Computed values

Formula	Space group	Theory	Result
TaW3	P4/nmm	SevenNet-0 (machine-learned potential)	bulk modulus 259 GPa
K2Li2SnTe4	Fmm2	HSE06	computed band gap 1.8 eV